At the PBEsol level, diffusion of the pair of substitutional Si and a vacancy on Rh sites along the Σ5 (310)[001] symmetric tilt grain boundary in CsCl-type RhAl (remark: not checked against measurements) shows a defect formation energy at the boundary minus that of the same defect in bulk RhAl of -2.47 eV.